Calculated properties

Pd2SrGe2 (I4/mmm); PET-OMat-S (machine-learned potential); V/N: 20.5 Å3/atom
lanthanum(III) oxide(0001) (R-3c), 10.3 Å thick layer; HISS+SOC (remark: doubtful: it includes the strain energy of another functional's geometry); surface energy σ: 1.09 J m⁻²
Fe5PtPdNi3 (Amm2), (010) surface, 3.6 Å film; HSE06; calculated energy band gap: 0.00 eV
MoTi5 (P-1), V_Ti (q = 0) (13-fold site), Mo-rich case, periodic cell with 36 atoms; r2SCAN; E_form: 2.62 eV
ZrHf2S3Se3 (P31m), two-dimensional crystal, layer number N = 1; r²SCAN+D3(BJ) (remark: doubtful); electron affinity (EA): 5.05 eV
CuNb2Ti(110) (P4mm), 9.2 Å thick layer; BEEF-vdW; density of states within about 0.2 eV of the Fermi energy: 1.090 states/eV per atom
BiPdGd, (110)-oriented film, thickness: approx. 12 Å; HSE06; calculated energy band gap: 0.00 eV
Pt3Fe2(100) (Fdd2), 6.9 Å thick layer; HSEsol; E_vac − EF: 5.14 eV
TiBaAsPO8 (P3); SevenNet-l3i5 (machine-learned potential); V/N: 14.6 Å3/atom
RbCsTe (P4/nmm), Sb_Te, 1/8 substitution; r2SCAN; per-atom volume change ΔV/V0: 0.868 %
HfAu5 (C2/m), (100) surface, 8.8 Å film; HSE12s; E_vac − EF: 4.84 eV
zhangpeishanite (BaFCl), (100)-oriented surface, 4.4 Å thick layer; r2SCAN; mean NN distance: 2.713 Å; slab thickness d between the centres of the outermost atoms: 2.863 Å; smallest interatomic separation: 2.545 Å
Au3Cu2Pd3 (Amm2); r2SCAN; density: 14.21 g/cm3; mean NN distance: 2.699 Å; cell length a: 3.954 Å; b-axis lattice constant: 7.731 Å; cell length c: 7.932 Å; Cu–neighbour distance averaged over the 12 closest atoms: 2.761 Å
Al4CuIr3 (P4/mmm); PBEsol; E_f: -0.76 eV per atom
Mg6ZnAl (P-6m2), neutral Al-on-Zn antisite, 48-atom cell; r2SCAN; density of states within about 0.4 eV of the Fermi energy: 0.364 states/eV per atom
AlScN2(11-20) (P3m1), 8.3 Å thick layer; PBEsol; surface energy σ: 1.59 J m⁻²
WTaGe (P31m); GAM; density of states within about 0.4 eV of the Fermi energy: 0.384 states/eV per atom
HgPH3 (P21/m), sheet, 2 layers; HISS+SOC; electron affinity (EA): 2.79 eV
NdSb2O4I (P4/mmm); SOGGA11; total magnetic moment per atom: 0.37 μB/atom
ZnPt7Ca2P3 (I-4m2), V_Pt (q = 0) (site 1 of 4), 26-atom cell, μi = μi(pure element); PBEsol; E_form: 1.59 eV
A15 triniobium germanide (Pm-3n), Co_Ge, 1/8 substitution; r2SCAN; cell length a: 5.135 Å; average bond length at the dopant site (12 nearest neighbors): 2.857 Å; per-atom volume change ΔV/V0: -0.667 %
1T-TaS2 (P-3m1), Pt substituting for Ta, 1 in 9; HSE06; density of states within about 0.4 eV of the Fermi energy: 0.336 states/eV per atom
Sc6As5Te (C2/m), Ga_Sc (site 2 of 2), 1/18 substitution; PBEsol; density of states within about 0.4 eV of the Fermi energy: 0.251 states/eV per atom
Np2Na6O7N (P1), dopants far apart; PBEsol; minimum N–N separation: 3.943 Å
InSnS2Br (P2_1/m), two-dimensional crystal, layer number N = 1; SCAN; electron affinity (EA): 4.40 eV
niobium gallium carbide MAX phase, W_Nb, 1/16 substitution; PBEsol+DMFT; largest paramagnetic-state d-shell local moment at long times: 0.082 μ_B; instantaneous d-shell moment (maximum over sites): 1.694 μ_B
BaO8Cl2 (Fddd), P_O (2-fold site), 1/32 substitution; r2SCAN; ΔE_sub: 4.67 eV
potassium trichloride(001) (P-1), 22.8 Å thick layer; HSEsol; calculated energy band gap: 3.67 eV
Al3AgNi2 (P3m1), Co_Ni (6-fold site), 1/8 substitution; r2SCAN; cell length a: 2.776 Å; cell length c: 12.39 Å; average bond length at the dopant site (6 nearest neighbors): 2.442 Å; per-atom volume change ΔV/V0: -0.088 %
PtAuAg10 (Cm); vdW-DF (remark: doubtful: it includes the strain energy of another functional's geometry); E_f: 0.10 eV per atom
Al3Ag (P4/nmm); LDA; density of states within about 0.2 eV of the Fermi energy: 0.358 states/eV per atom
Pd3Mn2(001) (I4/mmm), 15.5 Å thick layer; BLYP (remark: not the ground state); calculated energy band gap: 0.00 eV